Simulation summary

r2SCAN+rVV10//rev-vdW-DF2 run on conversion of adsorbed CH₂CHCH₂O and adsorbed oxygen into adsorbed CH₂CHCHO and adsorbed OH on Cu(111) (remark: not checked against measurements) finished: reaction energy (each species adsorbed separately) = -0.45 eV
optB88-vdW//rev-vdW-DF2 run on conversion of adsorbed CH₃C(C)C(C)CH and adsorbed oxygen into adsorbed CH₂C(C)C(C)CH and adsorbed OH on Ru(101̄1) (remark: not checked against measurements) finished: reaction energy (each species adsorbed separately) = 0.40 eV
r2SCAN+rVV10//rev-vdW-DF2 run on CHC* → C2* + H* on the Si-terminated tetragonal MoSi₂(112) surface (remark: not checked against measurements) finished: reaction energy (each species adsorbed separately) = 1.11 eV
r2SCAN+rVV10//rev-vdW-DF2 run on the reaction CH3CH2C* → CH3CHC* + H* on Si-terminated Mo3Si(110) (remark: not checked against measurements) finished: reaction energy (each species adsorbed separately) = 0.19 eV
rev-vdW-DF2 run on elementary step *AlH₂(acac) → *AlH₂ + *acac on the Al/Sc termination of Al₃Sc(111), acac: acetylacetonate (remark: this method puts whole depositions too far uphill) finished: reaction energy (each species adsorbed separately) = -0.05 eV
optB88-vdW//rev-vdW-DF2 run on elementary step CH₂* + * → CH* + H* on Rh(111) (remark: not checked against measurements) finished: reaction energy (each species adsorbed separately) = -0.56 eV
HSE06-D3(BJ)//r2SCAN+rVV10 run on otherwise clean Si(001)-(2×1) surface, reaction PH* → P* + H* (decomposition of an adsorbed fragment; the group's H moves to a surface Si atom that is two bonds from its site) bridging the two atoms of one dimer (Si and Si), 2.36 nm² surface cell (remark: not checked against measurements; the path was followed in a higher electronic state) finished: reaction energy = 0.12 eV
r2SCAN+rVV10//rev-vdW-DF2 run on reaction MoF5* + BH2* → MoF4* + BH2F* on Mo(110) precovered with 23.2 B per nm², surface cell area 1.12 nm² (remark: this method puts whole depositions too far uphill; a ligand has nearly left the adsorbed molecule; an adsorbed state may be short-lived; a bond is so stretched that an adsorbate may be little more than its pieces) finished: reaction energy (each species adsorbed separately) = -1.28 eV
rev-vdW-DF2 run on elementary step CH₃CCHCH* → CH₂CCHCH* + H* on the Si-terminated (011) surface of PtSi (axes b < a < c) (remark: not checked against measurements) finished: reaction energy (each species adsorbed separately) = -0.12 eV
optB88-vdW//rev-vdW-DF2 run on reaction Ni(CH2CHCH2)(Cp)* → Ni(CH2CHCH2)* + (Cp)* on Si-terminated NiSi2(111) (remark: this method puts whole depositions too far uphill) finished: reaction energy (each species adsorbed separately) = -1.20 eV
rev-vdW-DF2 run on loss of hydrogen to the surface, cyclo[CCH₂CH₂CHCHCHCH₂CH]* → cyclo[CCH₂CHCHCHCHCH₂CH]* + H*, on Al-terminated θ-CuAl₂(001) (remark: not checked against measurements) finished: reaction energy (each species adsorbed separately) = 0.65 eV
r2SCAN+rVV10 run on W(110) with 3.5 I per nm² on its terrace, etch step *WI3 + *I → WI4(g) (the W is an adatom, and takes I from the terrace), 1.13 nm² cell (remark: not checked against measurements; other bonds change too) finished: reaction energy (to the adsorbed products, before desorption) = 0.33 eV
rev-vdW-DF2 run on the reaction CH3CNCH3* → CH3CNCH2* + H* on Ni/Si-terminated NiSi(111) (remark: not checked against measurements) finished: reaction energy (each species adsorbed separately) = 0.07 eV
r2SCAN+rVV10//rev-vdW-DF2 run on the reaction CNH* → NH* + C* on Sc/Si-terminated ScSi(010) (axes c < a < b) (remark: not checked against measurements; the program warned about an electronic state) finished: reaction energy (each species adsorbed separately) = 0.39 eV
rev-vdW-DF2//r2SCAN+rVV10 run on a-Si₃N₄ with 4.3 NH₂/nm² and 4.3 NH/nm², reaction N-H* + Ru(tmm)(CO)3 → N-Ru(CO)3(tmm·H)* (Ru(tmm)(CO)3 = tricarbonyl(trimethylenemethane)ruthenium) at a full inhibitor layer of hexafluoroacetylacetone (enol) (bound by Hhfac + NH2* → C5HO2F6* + NH3; 1.7 per nm²), 1.16 nm² supercell (remark: not checked against measurements; its edge-sharing tetrahedra may be unusually reactive; one patch of a glass that a learned potential made; the slab has a lower form) finished: reaction energy (from the separated reactants to the adsorbed products) = 1.28 eV
rev-vdW-DF2//r2SCAN+rVV10 run on amorphous SiO₂ surface with an OH density of 4.1 nm⁻², reaction O-H* + Zr(NMe2)4 → O-Zr(NMe2)3* + HNMe2 (Zr(NMe2)4 = tetrakis(dimethylamido)zirconium) at a full inhibitor layer of acetic acid (bound by AcOH + OH* → C2H3O2* + H2O; 3.4 per nm²), less one molecule per cell,, 1.45 nm² supercell (remark: not checked against measurements; one patch of a glass that a learned potential made; the slab has a lower form) finished: reaction energy (from the separated reactants to the adsorbed products) = -2.14 eV, reaction energy (from the separated reactants to the separated products) = -1.35 eV
rev-vdW-DF2 run on the reaction CH2C(CH2)NCH* → CH2C(CH2)N* + CH* on Si-terminated CoSi2(111) (remark: not checked against measurements) finished: reaction energy (each species adsorbed separately) = 0.17 eV
r2SCAN+rVV10 run on Co(0001) with 7.1 Cl per nm² on its terrace, etch step *CoCl2 + *Cl → CoCl3(g) (the Co is an adatom, and takes Cl from the terrace), 0.84 nm² cell (remark: not checked against measurements) finished: reaction energy (to the adsorbed products, before desorption) = -0.17 eV, reaction energy (to the adsorbed product in its lowest form found) = -0.49 eV
r2SCAN+rVV10//rev-vdW-DF2 run on elementary step CH₃NHCH₂CH₂* + * → CH₃NHCH₂CH* + H* on Ni(111) (remark: not checked against measurements) finished: reaction energy (each species adsorbed separately) = -0.21 eV
optB88-vdW//rev-vdW-DF2 run on reaction Al(C2H5)3* + TiCpCl3* → Al(C2H5)3Cl* + TiCpCl2* on Al-terminated γ-TiAl(110) (remark: this method puts whole depositions too far uphill) finished: reaction energy (each species adsorbed separately) = -0.87 eV
RPBE//rev-vdW-DF2 run on surface reaction Mo(NH)Br₂(ads) → MoBr₂(ads) + NH(ads) on Mo/N-terminated β-Mo₂N(001) (remark: this method puts whole depositions too far uphill) finished: reaction energy (each species adsorbed separately) = -0.22 eV
rev-vdW-DF2 run on decomposition of chemisorbed or physisorbed CH₃NH₂ to surface-bound CH₃NH and H on Al/Rh-terminated RhAl(110) (remark: not checked against measurements) finished: reaction energy (each species adsorbed separately) = -0.06 eV
r2SCAN+rVV10 run on amorphous HfO₂ surface with an OH density of 6.7 nm⁻², reaction [C5H7O2]* + HfCp2Me2 → Me* + [C5H7O2]Hf(C5H5)2Me* (HfCp2Me2 = bis(cyclopentadienyl)dimethylhafnium) at a full inhibitor layer of acetylacetone (enol) (bound by Hacac + OH* → C5H7O2* + H2O; 3.3 per nm²), less one molecule per cell,, 1.19 nm² supercell (remark: not checked against measurements; a product has no bond to the surface, and might desorb; one patch of a glass that a learned potential made) finished: reaction energy (from the separated reactants to the adsorbed products) = 0.08 eV
RPBE//rev-vdW-DF2 run on the reaction Ir(chd)* → Ir* + chd* on Ir(211), chd: 1,3-cyclohexadiene (remark: this method puts whole depositions too far uphill) finished: reaction energy (each species adsorbed separately) = -0.21 eV